DFT results

1. O vacancy near the interface of m-HfO₂(001) on a-SiO₂, at a depth of 3.4 Å in amorphous SiO₂ from interface 1, 2-fold coordinated by Si: HSE06 (remark: one site in one model; a metastable level; this method missed its lab check; includes rebonding) ε_vert(+2→+1) − E_VBM(monoclinic HfO₂) 5.33 eV, lattice relaxation energy following the vertical +2 → +1 transition 2.70 eV, ε_vert(+1→+2) − E_VBM(monoclinic HfO₂) 0.46 eV, lattice relaxation energy following the vertical +1 → +2 transition 2.16 eV, configuration-coordinate difference ΔQ between the +2 and +1 charge states 4.5 amu^½ Å
2. pseudomorphic Mo on Ir(111): r²SCAN+rVV10 (remark: this method missed its lab check on wetting) wetting energy per atom for monolayer 1 (relative to unstrained bulk metal, negative if wetting is favorable) 0.00 eV, ΔE per atom for adding monolayer 2 from unstrained bulk metal 0.34 eV, ΔE per atom for adding monolayer 3 from unstrained bulk metal 0.40 eV, change in surface free energy from the first ML at 0 K, with the metal chemical potential set to the bulk metal -0.01 J m-2, energy released per atom on forming the first monolayer from free gas-phase atoms (positive if exothermic) 5.99 eV, first-monolayer subsurface energy relative to the surface overlayer, per atom (negative if burial is favoured) -0.89 eV
3. sapphire (alumina), substitutional Ga impurity at the Al site (Ga_Al), 1×10²⁰ cm⁻³ defects in the -2 charge state, Ga displaced from the lattice site on relaxation, without phonon–carrier scattering: r²SCAN + T-matrix and Boltzmann transport (remark: this method missed its lab check on dopants that give free carriers; the defect's scattering is probably a little low; may not be converged in the phonon mesh) κL (⊥ c, 300 K) 26.6 W m-1 K-1, lattice contribution to the thermal conductivity in the c direction at 300 K 27.0 W m-1 K-1
4. Mn(CO)⁻ + CO channel of dissociative attachment to Mn(CO)₂ in the gas phase: B2GP-PLYP-D3(BJ)//ωB97X-D3(BJ) (remark: not checked against measurements; spin-contaminated) thermochemical threshold at 0 K 0.51 eV
5. Si (silicon), C–vacancy pair (C_Si–V_Si), minimum-energy configuration at every charge state: HSE06 (remark: the spin is unsure) P_min (q = 0), lowest principal value of the elastic dipole tensor Pij (P > 0 for expansion) -33.3 eV, intermediate principal elastic dipole component, charge 0 (sign convention: positive = expansive) -16.6 eV, elastic dipole tensor, max. principal value (q = 0, > 0 for expansion) -4.6 eV
6. tetragonal (P42/nmc) ZrO2 with Ga on 3.12% of the cation sites, Sc on 3.12% of the cation sites and compensating vacancies on 1.56% of the O sites, stress-free, one quasi-random Zr30GaScO63 cell: r²SCAN+rVV10 (remark: not checked against measurements) BH 190 GPa, modulus of rigidity (Hill average) 71 GPa
7. P42/nmc ZrO₂ containing 6.25 cation% La, 6.25 cation% Gd and compensating vacancies on 3.12% of O sites, relaxed lattice parameters and positions (zero stress), one Zr₂₈La₂Gd₂O₆₂ SQS, no configurational averaging: LDA (remark: not checked against measurements) minimum pseudocubic lattice parameter 5.092 Å, intermediate edge length of the pseudocubic cell 5.094 Å, length of the longest pseudocubic cell edge 5.122 Å
8. a-In–Ga–Zn–O with cation ratio In:Ga:Zn = 2:1:3, Ga atom (bonded to 4 O; 2.83 Å from the defect) at interstitial H (charge -1; as H on metal; nearest metals In at 1.7 Å, Ga at 2.6 Å, Zn at 2.7 Å, Ga at 2.8 Å and Zn at 3.1 Å): r²SCAN (remark: not checked against measurements; a learned potential made the glass; usually not the lowest form at this charge; includes a lasting rearrangement of the glass; without the cell's charged background, about 0.2 eV higher per unit of positive charge; with the core hole its sign may differ) initial-state chemical shift of the Ga 1s binding energy from its mean in the defect-free film -0.11 eV, initial-state Ga 1s core-level binding energy shift relative to the same atom in the defect-free structure 0.07 eV
9. gas-phase reaction SiCl(NH2)3 → SiCl(NH2)2 + NH2: ωB97M(2)//PBE0-D3(BJ) (remark: not checked against measurements) BDE at 298 K 474.1 kJ mol⁻¹
10. GaN (gallium nitride), substitutional Sn impurity at the Ga site next to a vacancy on the N sublattice (Sn_Ga–V_N), charge +2, atom: Sn with 3 N at 2.10 to 2.11 Å, part of the defect: HSE06 ΔSCF on r²SCAN geometries (remark: such values missed their lab check, which had only other elements) Sn 3d XPS chemical shift vs. Sn on the Ga site (q = +1) 0.00 eV
11. NH2NH adsorbed on Hf/N-terminated HfN(100): RPBE//rev-vdW-DF2 (remark: the same calculation in rev-vdW-DF2 missed its lab check; the program warned about an electronic state) energy of formation from NH₃(g) and H₂(g) 0.86 eV
12. amorphous indium-zinc oxide (1:3 In:Zn), O atom (neighbours Zn at 1.96 Å (which has 4 O), Zn at 2.02 Å (4 O), Zn at 2.03 Å (4 O), In at 2.13 Å (5 O)), defect-free quenched configuration #1, spectral broadening 1 eV, measured ZnO peak used as the energy calibration standard: LAK with a full core hole on r²SCAN geometries (remark: not checked against measurements; a learned potential made the glass) absolute height of the 1st of 4 peaks in the oxygen K-edge absorption spectrum 0.86 Mb, X-ray absorption cross-section σ at the 2nd of 4 O K-edge peaks 0.82 Mb, O K-edge absorption cross section at the 3rd of 4 peaks 0.59 Mb, σ_abs at the 4th of 4 O K-edge maxima 0.44 Mb
13. amorphous-phase Ga₂O₃, Ga atom (neighbours O at 1.83, 1.84 and 1.87 Å; H at 1.57 Å; nearest metal Ga at 2.87 Å; 1.57 Å from the defect) at interstitial H (charge -1; as H on metal; nearest metals Ga at 1.6 Å, Ga at 1.9 Å, Ga at 2.8 Å, Ga at 2.9 Å and Ga at 2.9 Å): r²SCAN (remark: not checked against measurements; a learned potential made the glass; usually not the lowest form at this charge; without the cell's charged background, about 0.2 eV higher per unit of positive charge; with the core hole its sign may differ) initial-state chemical shift of the Ga 1s binding energy from its mean in the defect-free film 0.09 eV, initial-state Ga 1s core-level binding energy shift relative to the same atom in the defect-free structure -0.18 eV
14. clean RuAl(110) slab, surface Ru atom (bonded to 6 Al and 4 Ru, and to 2 C of the adsorbate; 0.1 Å above the adsorbate-free surface's top heavy atom; one of 2 alike) beside intact adsorbed benzotriazole, surface coverage 1.00 nm⁻²: r²SCAN ΔSCF on r²SCAN+rVV10 geometries (remark: its lab check passed, but had no case like this; its calibration, in a metal, may not carry over) Ru 3d5/2 XPS peak position on a Fermi-referenced binding-energy scale calibrated with one measured line 278.94 eV
15. BOH(ads) → OH(ads) + B(ads) on the Mo(321) surface: rev-vdW-DF2 r(B···O) of the scissile bond in the transition structure 2.01 Å, magnitude of the imaginary frequency at the transition state in the rigid-slab approximation 316 cm-1, net charge on the adsorbate at the saddle point (Bader partitioning) -1.07 e, zero-point energy correction to the forward activation energy -0.06 eV
16. wurtzite GaN doped with 25% In on the cation sites, zero stress, one Ga₃₆In₁₂N₄₈ SQS supercell, coherent switching path through the planar layered-hexagonal structure: HSE06 on r²SCAN+rVV10 geometries (remark: not checked against measurements) ferroelectric switching barrier 445.7 meV per formula unit
17. second transition state in the aqueous cleavage of the Si-O bond of Si(OH)F2-OSi(OH)3 (a cluster model of SiO2) by HF2⁻ with NH4⁺, 3 further explicit waters, etchant at 1 mol/L, its parts already together, associative path; at this point: Si-F forms and H transfer: ωB97M-V/SMD//B3LYP-D4 WBI(Si–O_leaving) 0.60, IAO atomic charge at the Si centre 1.97 e, q_IAO(leaving O) -1.04 e, bond order (Wiberg) of the nascent Si–F bond 0.17
18. a single Mo adatom on W(100): transition-state theory on PBEsol with r²SCAN+rVV10's prefactor (remark: the same calculation in r2SCAN+rVV10 missed its lab check on barriers) hopping rate per path in the second easiest direction at 25 °C 1.8e-29 s⁻¹, hopping rate per path in the second easiest direction at 100 °C 3.8e-21 s⁻¹, hopping rate per path in the second easiest direction at 250 °C 1.2e-11 s⁻¹, hopping rate per path in the second easiest direction at 400 °C 2.1e-06 s⁻¹
19. near-interface Ga dangling bond backed by three N, Al₂SiO₅ on GaN(0001), 0.8 Å deep in GaN, interface 1, Ga-face (0001) GaN/Al₂SiO₅: r²SCAN (remark: one site in one model; shallow levels aren't counted) equilibrium charge state with EF = E_VBM of GaN 1 e, stable charge state at the CBM of GaN 0.00 e
20. short-circuited capacitor of tetragonal P4mm PbTiO₃(001) with Ir-terminated IrAl(001) electrodes, 16 cation planes thick, ending in TiO2 below and PbO above, CsCl-type IrAl strained to fit the film, abrupt single-domain model, polarized toward the top interface, planes counted from the interface that the polarization points away from: r²SCAN+rVV10 (remark: not checked against measurements; the electrode is strained by up to 8.3%) PDOS of cation plane 1 at the Fermi level 0.12 per eV per cation, PDOS of cation plane 2 at the Fermi level 0.0095 per eV per cation, PDOS of cation plane 3 at the Fermi level 0.0046 per eV per cation, PDOS of cation plane 4 at the Fermi level 0.00028 per eV per cation, PDOS of cation plane 5 at the Fermi level 0.00016 per eV per cation, PDOS of cation plane 6 at the Fermi level 7.4e-06 per eV per cation
21. Ru₂Al₃ in amorphous form, from a melt-quench simulation: PBEsol (remark: a learned potential made the glass) Ru-to-closest-Ru separation (typ.) 2.86 Å, typical Ru→Al NN distance 2.46 Å, Al-to-closest-Al separation (typ.) 2.61 Å
22. gaseous Ag(OH): PBE0-D3(BJ) distance from the central Ag to the ligand O atom 2.013 Å, intrinsic atomic orbital (IAO) charge of the central Ag atom 0.61 e, Bader partial charge on the Ag centre 0.56 e
23. the reaction CH2CHCHCO* + O* → CHCHCHCO* + OH* on Rh(211): harmonic transition-state theory on RPBE//rev-vdW-DF2 log10 of the forward rate constant in site⁻¹ s⁻¹ at 200 °C and unit coverages -3.2, log10 of the forward rate constant in site⁻¹ s⁻¹ at 300 °C and unit coverages -0.5, log10 of the forward rate constant in site⁻¹ s⁻¹ at 400 °C and unit coverages 1.4, log10(k_rev/s⁻¹) at 300 °C, per site at unit coverages -0.7
24. Σ3 (775̄)/(1̄ 1̄ 11)[11̄0] asymmetric tilt grain boundary in fcc Cu: r²SCAN (remark: not checked against measurements; may depend on the cell's size) work of separation into two free surfaces 2.84 J m-2